When Ta(NtBu)(NEt2)3 adsorbed on bare Si(100), with buckled dimers (p(2×2)) (adsorbed as the whole molecule, 0.42 per square nanometre) is calculated with HSE06-D3//r2SCAN+rVV10 (remark: the same calculation in r2SCAN+rVV10 missed its lab check; at best metastable, as a reacted form is lower in r2SCAN+rVV10), the adsorbate binding energy E_b (more negative = stronger binding) is -3.73 eV.
When aniline adsorbed on AlN(0001), with NH2 on three in four of the top Al atoms and NH3 on the rest (adsorbed as the whole molecule, 1.00 per square nanometre) is calculated with ωB97M-V//r2SCAN+rVV10 (remark: not checked against measurements; the slab has an unscreened polarization field), the adsorbate binding energy E_b (more negative = stronger binding) is -0.71 eV.